Simulation summary

According to ωB97X-D3(BJ), the transition state of the gas-phase reaction HfCp2Cl2 + Si(OH)(NH2)3 → Hf(OSi(NH2)3)Cp2Cl + HCl (singlet path; second reactant: a molecular model of a silanol on nitride; surface modeled: silicon nitride) has a length of the forming H–Cl bond of 1.73 angstrom and a H–Cl Mayer bond order (forming bond) of 0.36.
According to ωB97X-V, the transition state for WCl$_5$ + Si(NH$_2$)$_4$ → W(NHSi(NH$_2$)$_3$)Cl$_4$ + HCl in the gas phase (doublet path, step 1 of 2; second reactant: a molecular model of an amino group; surface modeled: silicon nitride) (remark: another of the model's groups binds in the highest saddle, which may lie too low) has a H-Cl bond distance (bond that forms during the reaction) of 2.09 angstrom and a Mayer bond index of the H-Cl bond that the reaction creates of 0.19.